DFT results

r²SCAN gives CoMnSe<sub>4</sub> (P2/m, #10) (remark: the magnetic order is undecided) a maximum local magnetic moment of 4.08 μ_B, a saturation magnetic polarisation J<sub>s</sub> of 0.23 T, a Fermi-level spin polarization magnitude of 41 % and a FM stabilisation energy against the most favourable competing order of 0.0 meV per magnetic atom.
r2SCAN+U gives MnNi<sub>2</sub>O<sub>4</sub> (Imma, #74) (remark: the magnetic order is undecided) a maximum local magnetic moment of 2.64 μ_B, a saturation magnetic polarisation J<sub>s</sub> of 0.16 T and a FM stabilisation energy against the most favourable competing order of -48 meV per magnetic atom.